Computed values

formula	case	functional	remark	result
InN (space group P6_3mc) doped with 8.9×10²⁰ cm⁻³ of Si replacing 2.78% of the In atoms	periodic dopants in the neutral charge state, lattice vectors of the r2SCAN-relaxed undoped host, spin-orbit effects omitted	TASK on r2SCAN geometries	not checked against measurements	EF − EC (rigid-band approximation, undoped host at the same electron concentration) 1.530 eV; Fermi-level DOS of the undoped crystal in the rigid-band approximation (RBA) at the same electron density n 1.5e+21 per eV per cm³
Zr-doped Zn2SnO4 (P4122), 6.25% Zr_Zn, 1.5×10²¹ cm⁻³	periodic supercell, dopant charge state q = 0, site next to 6 O, undoped r2SCAN cell parameters, site point group 2, SOC not included	LAK on r2SCAN geometries	not checked against measurements; another form is close in energy, and other methods may prefer it	electron Fermi energy referenced to the conduction band edge 1.798 eV
Pb-doped In2O3 (Ia-3, 4.8×10²⁰ cm⁻³, 1.56% of In sites substituted)	periodic supercell, dopant charge state q = 0, site next to 6 O, undoped r2SCAN cell parameters, site point group 2, SOC not included	r2SCAN meta-GGA	not checked against measurements; another form is close in energy, and other methods may prefer it	EF − EC (rigid-band approximation, undoped host at the same electron concentration) 0.845 eV; Fermi-level DOS of the undoped crystal in the rigid-band approximation (RBA) at the same electron density n 1.1e+21 per eV per cm³
cubic SiC (3C, F-43m) with 3.12% of the carbon atoms replaced by selenium (1.5×10²¹ cm⁻³)	periodic dopants in the neutral charge state, lattice vectors of the r2SCAN-relaxed undoped host, spin-orbit effects omitted	LAK on r2SCAN geometries	not checked against measurements	EF − EC (undoped host with the same number of electrons in jellium) 0.952 eV
InGaZnO4 (space group R3m) doped with 3.1×10²¹ cm⁻³ B on 25% of the Zn sites	host crystal with unmixed Ga and Zn layers at its undoped r2SCAN lattice constants, regularly spaced neutral dopants on sites with mirror symmetry only, without spin-orbit effects	TASK on r2SCAN geometries	not checked against measurements; the host is distorted throughout the cell; another form is close in energy, and other methods may prefer it	EF − EC (rigid-band approximation, undoped host at the same electron concentration) 1.899 eV; Fermi-level DOS of the undoped crystal in the rigid-band approximation (RBA) at the same electron density n 3.3e+21 per eV per cm³
Zn2SnO4 (P4122) with Ge on 3.12% of the Zn sites (7.7×10²⁰ cm⁻³)	periodic array of neutral dopants, site beside 6 O, at the undoped r2SCAN lattice, site symmetry 2, no spin-orbit coupling	r2SCAN meta-GGA	not checked against measurements; another form is close in energy, and other methods may prefer it	EF − EC (undoped host with the same number of electrons in jellium) 1.388 eV
R3m phase of InGaZnO4 with tungsten impurities occupying 6.25% of the zinc lattice sites (7.7×10²⁰ per cm³)	Ga and Zn each in their own layers, supercell of neutral dopants, lattice constants from undoped r2SCAN, 3m dopant site, SOC not included	LAK on r2SCAN geometries	not checked against measurements	electron Fermi energy referenced to the conduction band edge 1.372 eV
ZnO (space group P6_3mc) doped with 5.9×10²⁰ cm⁻³ of Mo replacing 1.39% of the Zn atoms	periodic impurity array (q = 0), undoped r2SCAN latt. params., site sym. 3m, w/o SOC	LAK on r2SCAN geometries	not checked against measurements; the Fermi level is uncertain	electron Fermi energy referenced to the conduction band edge 1.162 eV